Computed values

formula & symmetry & system & theory & result \\
\hline
LiSr3YMg7N8 & P3m1 & - & DFT (r2SCAN) & shear modulus G 78 GPa; modulus of elasticity 188 GPa \\
RbNi$_2$P$_4$(110) slab & I4/mmm, no. 139 & spin-restricted & DFT-PBEsol & E$_{vac}$ − E$_F$ 3.23 eV \\